DFT results

| crystal | space group | system | method | remark | result |
|---|---|---|---|---|---|
| (110)-oriented LaSO surface | Cmce, #64 | 8.0 Å slab | PBEsol+D3(BJ) | - | E_vac − E_CBM 1.9 eV |
| sodium ferrate(IV) | P-1, #2 | Mg dopant on a Na site (site 3 of 4), 12.5% Mg substitution | LDA | - | total magnetization of the cell 9 Bohr magnetons; maximum site-projected spin moment 3.646 Bohr magnetons |
| ordered Hf0.5Zr0.5N | P-6m2, #187 | - | SevenNet-l3i5 (machine-learned potential) | - | atomic volume 12 Å³/atom |
| (100)-oriented ordered PtGe0.5Si0.5 surface | Pmn2_1, #31 | 3.6 Å slab | PBEsol | - | specific surface energy 1.1 J/m² |
| CrTiB4 | P6/mmm, #191 | Mg dopant on a Ti site, 1 out of 4 | r2SCAN | - | ΔE_sub 3.1 eV |
| ordered Mo0.75W0.25Se0.5Te1.5 | - | ultrathin sheet | PBEsol | - | enthalpy of mixing from the two-dimensional end members W2SeTe3 and Mo2SeTe3 of the same structure type 1.365 meV atom⁻¹ |
| thallium thiogallate | P3m1, #156 | - | PBEsol+D3 | doubtful: it includes the strain energy of another functional's geometry | E_form -0.5 eV atom⁻¹ |
| (11-20)-oriented Al4CuPt surface | R-3m, #166 | 6.2 Å slab | PBEsol | - | specific surface energy 1.5 J/m² |
| Pt3PdSi4 | Amm2, #38 | - | WC | - | mean density of states in a window of roughly ±0.4 eV centred on EF 0.170 states/eV per atom |
| Na2H6SnO6 | R-3, #148 | ultrathin sheet, 1 monolayer | r2SCAN+D3(BJ) | - | ionisation energy 6.3 eV |
| PbSiGe6 | Amm2, #38 | - | rSCAN | - | mean density of states in a window of roughly ±0.4 eV centred on EF 0.067 states/eV per atom |
| ordered Sc0.5In0.25Al0.25N | R-3m, #166 | - | r2SCAN | - | effective mass of electrons 0.55 m₀ |
| GePb3C3Sn | Cm, #8 | - | PBEsol | - | E_form 1.1 eV atom⁻¹ |
| Ti2CTe2 | I4/mmm, #139 | P dopant on a Te site, 1 out of 10 | rVV10 | - | mean density of states in a window of roughly ±0.4 eV centred on EF 0.636 states/eV per atom |
| KCrP2S7 | C2 | As substituting for S (site 4 of 4), 14.3% As | rev-vdW-DF2+U | - | calculated occupied-unoccupied gap 0.651 eV |
| InGaAlAs3 | Imm2 | (010) surface, 8.3 Å film | PBE | - | average nearest-neighbor distance 2.508 angstrom; extent of the slab's atomic coordinates along the surface normal 6.870 angstrom; minimum distance between any two atoms 2.448 angstrom |